- rhombohedral TaTiNbW4Cr (space group R-3m), R-3m site ordering, fraction of unlike pairs = 100%: DFT-r2SCAN formation energy per atom 0.06 eV/atom
- orthorhombic Pb3Hg2S4Te (space group Imm2): DFT-PBEsol (remark: doubtful: it relaxed to a cell whose proportions differ from the given one's by over 8%) formation energy per atom -0.19 eV/atom